Simulation summary

[r²SCAN+rVV10] TiIrSi [Pnma], Cr substituting for Ti, 1 in 8: average DOS within approximately ±0.4 eV of the Fermi level = 0.536 states/eV per atom, degree of spin polarisation around EF = -8.88 %, total spin magnetic moment of the cell = 1.054 μ_B, maximum local spin moment = 3.093 μ_B
[r²SCAN+rVV10] ZrGeSSe3 [Cmc21], Y substituting for Zr, 1 in 6: ΔE_sub = 0.06 eV
[DFT-PBEsol] ZrPd5Ag2 [I4/mmm]: min. optical phonon freq. at Γ (imag. as negative) = 107.9 cm-1
[DFT-r2SCAN] La3Cu [P4/mmm], (110) surface, 12.8 Å film: average DOS within approximately ±0.2 eV of the Fermi level = 1.339 states/eV per atom
[DFT-PBEsol] U2PtC2 [I4/mmm], La_U, 1 in 10: unit-cell edge length a = 3.501 Å, cell parameter along the c axis = 12.43 Å, average of the 5 shortest interatomic distances from the doping site = 2.636 Å, relative change in volume per atom = 1.628 %
[DFT-PBEsol] HfAgCuIn [F-43m]: formation enthalpy = -0.11 eV per atom
[mTASK] Si2Te2I [P-1], two-dimensional crystal, 2 layers: calculated direct band gap = 2.839 eV
[DFT-HSE06] K2HgTe2 [C2/m]: calculated direct band gap = 2.428 eV, direction-averaged hole mass mh (harmonic mean) = 1.017 m_e
[TASK] K2LiGaF6 [Fm-3m], Zn substituting for Ga, 1 in 4: total spin magnetic moment of the cell = 1 μ_B, maximum local spin moment = 0.259 μ_B
[DFT-r2SCAN] Hf2SnSe6, substitutional vanadium on the Sn site in a sheet, 1 in 4: electron affinity χ = 5.83 eV
[DFT-r2SCAN] CdNiF4, (010) surface slab, about 10 Å thick ({110} on the underlying tetragonal axes), with H for the outermost F: maximum local spin moment = 1.754 μ_B
[DFT-r2SCAN] GaAl5As5Sb [Pm], V_As^{×} (site 4 of 5), 48-atom cell, from the pure elements: formation energy E_f = 4.56 eV
[DFT-PBEsol] CrFeCoGa (110) surface [F-43m], 8.0 Å film (remark: doubtful): electron work function = 4.87 eV
[MS0] ScIn2AlN4 [P2/m], As_N (next to 2 Al, 3 In and 1 Sc), 1 in 16 (remark: doubtful: it includes the strain energy of another functional's geometry): ΔE_sub = 2.94 eV
[DFT-r2SCAN] Li2TiN2 (11-20) surface [P-3m1], 4.6 Å film: electron affinity χ = 2.73 eV
[r²SCAN+rVV10] Rb2MnF5 [P4/mmm], H_i^{×}, 32-atom cell (remark: doubtful): total spin magnetic moment of the cell = 0.052 μ_B, maximum local spin moment = 3.838 μ_B
[DFT-r2SCAN] Mg2Au4Sn [C2/m], V_Sn^{×}, 42-atom cell, from the pure elements (remark: doubtful): formation energy E_f = 0.15 eV
[DFT-HSE06] Cs3BAs2 [C2/c], (110) surface, 6.7 Å film: calculated direct band gap = 1.557 eV
[vdW-DF3-opt1] ScIrBi [F-43m]: average DOS within approximately ±0.2 eV of the Fermi level = 0.874 states/eV per atom, mean carrier speed at the Fermi energy = 3.781 10⁵ m/s
[PBEsol+D3(BJ)] BiAs2S4 [P1], Te_Bi (site 1 of 2), 1 in 4 (remark: doubtful: it includes the strain energy of another functional's geometry): ΔE_sub = 2.04 eV
[DFT-r2SCAN] CaZnAsH [R-3m]: average electron effective mass = 0.47 m_e
[DFT-HSE06] Ru3Co4Cu [Cm]: calculated E_gap = 0.00 eV
[DFT (LDA)] InGaPSb [P3m1], (11-20) surface, 8.4 Å film: electron affinity χ = 4.06 eV
[OFR2] ZrPdGe [Pnma], Al_Ge, 1 in 8: ΔE_sub = 0.63 eV
[PET-OMAD-S (machine-learned potential)] Ba2IrAl [R3m]: average volume per atom = 36.7 Å³/atom
[PET-OMAD-S (machine-learned potential)] Ti5Ru4Rh [P4/mmm] (remark: without LO-TO splitting): highest phonon wavenumber at q = 0 (without LO–TO splitting) = 367 cm-1
[mBEEF] Ti6Ir7Al16 [Fm-3m], substitutional vanadium on the Ti site, 1 in 6 (remark: doubtful: the cell isn't fully relaxed): average DOS within approximately ±0.4 eV of the Fermi level = 0.419 states/eV per atom
[MN15] Ga3P2As [P6_3mc]: calculated widest gap in the density of states around EF = 3.180 eV, calculated gap between the highest occupied and lowest unoccupied levels = 3.180 eV
[PBEsol+DMFT] FePt4Pd (110) surface [P4/mmm], 7.7 Å film: maximum dynamically screened moment of a d shell in the paramagnetic state = 2.931 μ_B, largest instantaneous d-shell magnetic moment = 3.068 μ_B
[DFT-HSE06] CrIr2 [Cmcm], (001) surface, 4.2 Å film: calculated E_gap = 0.00 eV
[DFT-PBEsol] LaNiSiN [P4/nmm]: compression modulus = 151 GPa
[AM05] alpha-PbO2-type SnO2, Ca_Sn, 1 in 8: total spin magnetic moment of the cell = 2 μ_B, maximum local spin moment = 0.365 μ_B